compound  symmetry  system  method  remark  result
4H-SiC  P63mc  vacancy of C next to a vacancy of C, 4H polytype, charge -1, spin 1/2, on the quasi-cubic site of C and the quasi-cubic site of C, about C1 symmetry  HSE06  -  sum of C atomic spin populations 0.25 electrons; sum of Si atomic spin populations 0.75 electrons
silicon  -  substitutional carbon impurity paired with a cobalt interstitial defect, net charge 0, spin state S = 1/2, defect symmetry ~C2v  HSE06  -  sum of C atomic spin populations -0.03 electrons; sum of Co atomic spin populations 1.14 electrons; sum of Si atomic spin populations -0.11 electrons
beta-Si3N4  P63/m  C on Si's site next to C on Si's site, charge -1, spin 1/2, about C1 symmetry  DD-PBE0 on HSE06 geometries  this charge is never the stable one  sum of C atomic spin populations 0.68 electrons; sum of N atomic spin populations 0.20 electrons; sum of Si atomic spin populations 0.12 electrons
alpha-quartz SiO2  P3221  C on O's site next to Mg on Si's site, charge 0, spin 1, about C1 symmetry  r²SCAN on HSE06 geometries  the ground state is unsure  sum of C atomic spin populations 1.57 electrons; sum of Mg atomic spin populations 0.01 electrons; sum of O atomic spin populations 0.32 electrons; sum of Si atomic spin populations 0.10 electrons
monoclinic hafnia  -  substitutional carbon impurity at the oxygen site paired with a substitutional nitrogen impurity at the oxygen site, S = 1/2 center of charge 0 and roughly C1 symmetry, on one O site coordinated by 4 Hf at 2.20 Å on average and another by 3 Hf at 2.08 Å on average  r²SCAN on HSE06 geometries  this charge is never the stable one  sum of C atomic spin populations 0.59 electrons; sum of Hf atomic spin populations 0.12 electrons; sum of N atomic spin populations 0.15 electrons; sum of O atomic spin populations 0.14 electrons
diamond (carbon)  -  substitutional magnesium impurity, q = +1, S = 3/2, approximately Td symmetry  PBEsol on HSE06 geometries  -  sum of C atomic spin populations 2.81 electrons; sum of Mg atomic spin populations 0.18 electrons
magnesium oxide  -  substitutional carbon impurity at the oxygen site, charge +2, spin 1, about C2v symmetry  HSE06  this charge is never the stable one  sum of C atomic spin populations 1.33 electrons; sum of Mg atomic spin populations 0.23 electrons; sum of O atomic spin populations 0.45 electrons